Simulation summary

We ran r²SCAN on LaBiIn$_2$O$_6$ in #187 and found that its harmonic mean of the directional hole effective masses is 1.911 m_0.
We ran PBEsol on K$_5$HF$_4$ in #166 and found that its harmonic mean of the directional hole effective masses is 4.029 m_0.
We ran mTASK on C$_6$H$_{14}$Fe$_2$N$_4$O$_4$S$_2$ in #2 (remark: doubtful) and found that its harmonic mean of the directional hole effective masses is 6.606 m_0.
When LiScNiSi in #216 is calculated with SCAN, the harmonic mean of the directional hole effective masses is 0.385 m_0.
We ran LDA on Sc$_2$BiSbS$_6$ in #8 (in the unit cell of Sc$_2$BiSbSe$_6$) and found that its harmonic mean of the directional hole effective masses is 0.726 m_0.
We ran r²SCAN on BaSr2Ti3O9 in P-3m1 (remark: doubtful) and found that its harmonic mean of the directional hole effective masses is 1.166 m_0.
We ran r²SCAN+D3(BJ)-ATM on C$_5$H$_6$N$_2$S$_5$ in #2 and found that its harmonic mean of the directional hole effective masses is 3.918 m_0.
We ran BEEF-vdW on TiGeO$_4$ in #82 (under biaxial strain of +1.5% in the (001) plane, other dimensions fixed) (remark: doubtful) and found that its harmonic mean of the directional hole effective masses is 3.115 m_0.
When Zn$_7$S$_3$Te$_4$ in #160 is calculated with r²SCAN, the harmonic mean of the directional hole effective masses is 0.308 m_0.
We ran PBEsol on Sc3InAlN5 in R3m (at 2 GPa) and found that its harmonic mean of the directional hole effective masses is 0.630 m_0.
We ran vdW-DF-cx on delafossite CuInO$_2$ (shear strain of +2.25% between the [0001] and [11$\bar{2}$0] directions) (remark: doubtful) and found that its harmonic mean of the directional hole effective masses is 3.181 m_0.
We ran PBEsol on Sr3Sc3Ge2NbO14 in P321 and found that its harmonic mean of the directional hole effective masses is 2.099 m_0.
We ran rev-vdW-DF2 on SNF$_3$ in #62 (under 4 GPa pressure) and found that its harmonic mean of the directional hole effective masses is 2.094 m_0.
We ran rVV10 on CO2 in R-3c (at 1 GPa) (remark: doubtful) and found that its harmonic mean of the directional hole effective masses is 4.141 m_0.
We ran optB88-vdW on orthorhombic FeS$_2$ (ε_[010] = +2.4%, uniaxial) (remark: doubtful) and found that its harmonic mean of the directional hole effective masses is 0.884 m_0.
We ran rev-vdW-DF2 on ZnSiO$_3$ in #51 (remark: doubtful) and found that its harmonic mean of the directional hole effective masses is 1.864 m_0.
In the lab, B (β-rhombohedral, R-3m) shows a hole mass of 1.8 m_e. When alpha-B is calculated with LMBJ, the harmonic mean of the directional hole effective masses is 0.297 m_0.
When MgPb3S4 in C2/m (-1% biaxial strain in the (001) plane) is calculated with r²SCAN, the harmonic mean of the directional hole effective masses is 0.242 m_0, the elastic strain energy is 1.710 meV/atom and the mean biaxial stress (tension positive) is -1.083 GPa.
When CsRbI$_2$O$_6$ in #6 is calculated with mBJ, the harmonic mean of the directional hole effective masses is 0.999 m_0 and the median photon energy of the optical transitions is 9.866 eV.
We ran PBEsol on Cd8Mg2SSeTe8 in P1, no. 1 and found that its harmonic mean of the directional hole effective masses is 0.199 m_0.
We ran vdW-DF3-opt1 on CClN in #107 (under 1.5 GPa pressure) and found that its harmonic mean of the directional hole effective masses is 1.274 m_0.
We ran PBEsol on K$_2$CaPbCl$_6$ in #225 and found that its harmonic mean of the directional hole effective masses is 0.969 m_0 and its median photon energy of the optical transitions is 7.693 eV.
When CdAl$_2$O$_4$ in #74 (biaxial ε$_∥$ = +3%, (001) plane) is calculated with PBEsol, the harmonic mean of the directional hole effective masses is 1.080 m_0, the elastic strain energy is 13.95 meV/atom and the mean biaxial stress (tension positive) is 6.728 GPa.
We ran r²SCAN on Ga$_2$BPAs$_2$ in #44 (under biaxial strain of +3% in the (001) plane, other dimensions fixed) and found that its harmonic mean of the directional hole effective masses is 0.167 m_0, its elastic strain energy is 20.96 meV/atom and its mean biaxial stress (tension positive) is 5.645 GPa.
When C$_2$H$_7$N$_3$S$_2$ in #2 is calculated with r²SCAN+rVV10 (remark: doubtful), the harmonic mean of the directional hole effective masses is 4.653 m_0.
When Cd$_2$Zn$_5$S$_4$Se$_3$ in #160 is calculated with PBEsol, the harmonic mean of the directional hole effective masses is 0.385 m_0.
When C$_{16}$H$_{12}$N$_8$S$_2$ in #2 is calculated with SOGGA (remark: doubtful), the harmonic mean of the directional hole effective masses is 3.956 m_0.
We ran r²SCAN on Cu$_2$CdSiSe$_2$Te$_2$ in #42 and found that its harmonic mean of the directional hole effective masses is 0.274 m_0.
We ran WC on In$_3$Al$_2$P$_5$ in #160 and found that its harmonic mean of the directional hole effective masses is 0.224 m_0.
As measured, unstrained ZnTe (F-43m) has a hole mass of 0.65 m_e (298 K). When wurtzite ZnTe in P63mc (-2% uniaxial strain along [11-20]) is calculated with r²SCAN, the harmonic mean of the directional hole effective masses is 0.285 m_0, the elastic strain energy is 2.572 meV/atom and the tension-positive uniaxial stress is -1.412 GPa.
We ran r²SCAN on RbCuC2 in P42/mmc (remark: doubtful) and found that its harmonic mean of the directional hole effective masses is 1.078 m_0.
When P$_2$O$_5$ in #194 is calculated with PBEsol+D3(BJ), the harmonic mean of the directional hole effective masses is 1.954 m_0.